Calculated properties

Compound  Space group  Case  Theory  Remark  Result
the reaction PH3* → PH2* + H* on Si-terminated IrSi(011) (axes b < a < c)  -  -  rev-vdW-DF2  the saddle has no imaginary mode on a rigid slab  transition-state P–H bond length for the bond being broken 1.54 angstrom; transition-state net Bader charge of the adsorbate 0.25 e; ZPE correction to E_a,fwd -0.06 eV
elementary step NH2* + * → NH* + H* on RuAl(100) with Al termination  -  -  harmonic transition-state theory on rev-vdW-DF2  this method missed its lab check on barriers  log10 of the rate constant of the forward reaction in s⁻¹ at 200 °C -0.8; log10 of the rate constant of the forward reaction in s⁻¹ at 300 °C 1.7; log10 of the rate constant of the forward reaction in s⁻¹ at 400 °C 3.4; log10 of the reverse reaction rate per site in s⁻¹ at unit coverages and 300 °C 6.1
wurtzite Al0.75Sc0.25N alloyed with Ga at 16.7% of the cation sites  -  zero stress, single Al28Sc12Ga8N48 SQS, lowest-energy unconstrained switching path found, 48 f.u. reversed  r2SCAN  not checked against measurements  polarisation switching barrier 76.3 meV per formula unit
non-crystalline Ga2O3  -  Ga atom (bonded to 4 O; to 5 O without the defect; 3.14 Å from the defect) at an O vacancy holding two H (charge 0; as two H on metals; the missing O was bonded to 3 Ga; nearest metals Ga at 1.7 Å, Ga at 1.9 Å, Ga at 2.1 Å, Ga at 2.9 Å and Ga at 3.2 Å)  r2SCAN  such values missed their lab check; a learned potential made the glass  ⁷¹Ga C_Q 21.6 MHz; asymmetry parameter η of the electric field gradient tensor 0.56
monoclinic hafnium oxide  P21/c  substitutional iron on the hafnium site, M_tot = 5 μ_B at q = -1, M_tot = 4 μ_B at q = -2  DD-r2SCAN  from an extrapolated curve; such barriers missed their lab check, and real ones can be far lower  classical activation energy for electron capture at charge -1, from the CC diagram 0.58 eV
solid Al(C3H9As)Cl3 (C3H9As has SMILES C[As](C)C)  -  molecular crystal, SG P21/m, 2 f.u./primitive cell, hypothetical packing modeled on the Ga analog  PBE0-D4//rev-vdW-DF2  the same calculation in rev-vdW-DF2 missed its lab check on differences between like compounds; melting and decomposition are ignored; this method overstates metal-organics' vapor pressures, on average over tenfold  common logarithm of the equilibrium vapor pressure in Pa at 25 °C -1.6; common logarithm of the equilibrium vapor pressure in Pa at 50 °C -0.3; common logarithm of the equilibrium vapor pressure in Pa at 100 °C 1.9; common logarithm of the equilibrium vapor pressure in Pa at 150 °C 3.5; temperature at which the vapour pressure of the solid reaches 1 Torr 379 K
gaseous Mo(O2CH)2  -  name: bis(formato)molybdenum  CCSD(T)//ωB97X-D3(BJ)  not checked against measurements  IE_v 8.71 eV; adiabatic IE 8.02 eV
NH2/NH-terminated amorphous Si3N4 (4.3 NH2/nm², 4.3 NH/nm²)  -  reaction N-H* + HfCl4 → N-HfCl3* + HCl at a full inhibitor layer of 1,2,4-triazole (bound by triazole + NH2* → C2H2N3* + NH3; 3.4 per nm²), 10 Pa gas pressure, 1.16 nm² cell  transition-state theory on ωB97M-V//r2SCAN+rVV10  not checked against measurements; its edge-sharing tetrahedra may be unusually reactive; one patch of a glass that a learned potential made; the slab has a lower form; with estimated vibrations  log10(r_net / s⁻¹) per site at 150 °C, competing reactions neglected -11.6; log10(r_net / s⁻¹) per site at 250 °C, competing reactions neglected -6.9; log10(r_net / s⁻¹) per site at 350 °C, competing reactions neglected -3.8
the gas-phase dissociative ionization e⁻ + Et2S2 → CH3CHSSCH2CH3⁺ + H + 2 e⁻  -  parent molecule: diethyl disulfide  PBE0-D3(BJ)//ωB97X-D3(BJ)  not checked against measurements  thermochemical threshold at 0 K 10.29 eV
clean ruthenium (0001) surface  -  RuO4 adsorbed on a full inhibitor layer of trichloro(propyl)silane (bound by Si(nPr)Cl3 → SiC3H7Cl* + 2 Cl*; 1.3 per nm²), 1.57 nm² surface unit cell  transition-state theory on rev-vdW-DF2//r2SCAN+rVV10  not checked against measurements; with estimated vibrations  Arrhenius E_a for molecular desorption at 250 °C 4.08 eV; base-10 logarithm of the rate constant for desorption of the intact molecule in s⁻¹ at 150 °C -30.9; base-10 logarithm of the rate constant for desorption of the intact molecule in s⁻¹ at 250 °C -21.5; base-10 logarithm of the rate constant for desorption of the intact molecule in s⁻¹ at 350 °C -15.3
one S atom on free-standing pristine hexagonal bilayer SiO2  -  -  RPBE-D3(0) on r2SCAN+rVV10 geometries  r2SCAN+rVV10 missed the one such barrier measured; partly strain, at r2SCAN+rVV10's lattice constant  energy at the translocation transition state referenced to the gas-phase atom 0.84 eV
free-standing (100) slab of antipolar orthorhombic (Pbca) ZrO2 with 6 cation layers  -  indexed to lattice parameters 10.1, 5.3 and 5.1 Å, clean slab with relaxed in-plane lattice vectors, areas of the bulk-truncated slab  HSE06 on r2SCAN+rVV10 geometries  not checked against measurements  surface energy γ (mean of both faces) 1.7 J m⁻²; energy difference E − E_m (m: bulk monoclinic P21/c phase) 536.6 meV per cation; bulk energy difference ΔE, parent phase minus monoclinic (P21/c) phase 55.1 meV per cation; abs(E_vac(top face) − E_vac(bottom face)) 0.00 eV
CaLiGe2  Pnma  r2SCAN-optimized geometry with lattice parameters b < a < c  HSE06  -  ⟨v_F⟩ 5.18 ×10⁵ m/s
c-silicon  -  pair made of substitutional gallium and substitutional nitrogen, charge 0, atom: Ga with 3 Si at 2.37 to 2.38 Å and 1 N at 2.93 Å, part of the defect  HSE06 ΔSCF on r2SCAN geometries  such values missed their lab check, which had only other elements; one k-point can split like atoms by about 0.3 eV  Ga 2p core-level shift with respect to Ga_Si in the -1 charge state 1.32 eV
aqueous acid–base equilibrium [Sn(HO2)(OH)3(H2O)2] ⇌ H⁺ + [Sn(HO2)(OH)4(H2O)]⁻  -  ligand, in any protonation state: peroxide  ωB97M-V/SMD//B3LYP-D4 with 12 explicit outer waters plus a DLPNO-CCSD(T) correction found without them  the same calculation in ωB97M-V/SMD missed its lab check; the method's mean absolute error on like measurements is 1.9 log units  acid dissociation exponent at 25 °C 4.1
bare W(110)  -  tetrakis(ethylmethylamido)hafnium adsorbed on a full inhibitor layer of acetic acid (bound by AcOH → C2H3O2* + ½ H2; 7.4 per nm²), 1.48 nm² cell  rev-vdW-DF2//r2SCAN+rVV10  not checked against measurements  molecular E_ads, negative for exothermic adsorption -0.57 eV